DFT results

NH3 adsorbed on fluorinated MgO(111), with 13.1 bridging F per nm², undissociated, 1.09 molecules/nm² | r²SCAN+rVV10 | closest-contact distance between adsorbate N and surface Mg atoms not bonded to each other 3.03 Å | largest Δr(N–H) upon adsorption 0.000 Å